Simulation summary

compound; symmetry; method; volume per atom [Å³/atom]
SrHg2CdF8; I-4m2; r²SCAN; 14.4
Zr5AgIn4; P4/mmm; r²SCAN; 21.5
C20H32O6; C2; r2SCAN+rVV10; 8.3
CaMg8Zn4; I4/mmm; r²SCAN; 20.2
La3AgAl3Si2; P-62m; r²SCAN; 22.9
Cs4CaNp3O12; Im-3m; r²SCAN; 16.9
Fr2WBr6; Fm-3m; r2SCAN+U+rVV10; 35.0
Cs4OsH6; Im-3m; r2SCAN+rVV10; 28.0